DFT results

NbYLa2O7 (space group Ama2) was studied in GGA-PBEsol, where its Y–neighbour distance averaged over the 4 closest atoms equals 2.278 angstrom.